First-principles data

| compound | system | method | remark | result |
|---|---|---|---|---|
| F-transfer step from adsorbed BF₃ to the Mo(110) surface, BF₃* → BF₂* + F* | - | harmonic transition-state theory on RPBE//rev-vdW-DF2 | - | log10(kf/s⁻¹) at 200 °C 8.9; log10(kf/s⁻¹) at 300 °C 9.7; log10(kf/s⁻¹) at 400 °C 10.2; common logarithm of the rate constant of the back reaction in s⁻¹ per site, at 300 °C and unit coverages 8.9; log10 of the fraction of gas-phase collisions with the surface that lead to reaction at 300 °C -7.3 |
| surface reaction RuO₂_ads → RuO_ads + O_ads on Ru(0001) with 5.9 × 10¹⁴ cm⁻² of preadsorbed I | cell cross-section 1.02 nm^2 | harmonic transition-state theory on r2SCAN+rVV10//rev-vdW-DF2 | the same calculation in rev-vdW-DF2 missed its lab check on clean surfaces' barriers; the barrier may be too high, as the path starts above the reactants' lowest state | log10(kf/s⁻¹) at 200 °C 10.0; log10(kf/s⁻¹) at 300 °C 10.5; log10(kf/s⁻¹) at 400 °C 10.9; common logarithm of the rate constant of the back reaction in s⁻¹ per site, at 300 °C and unit coverages 4.4 |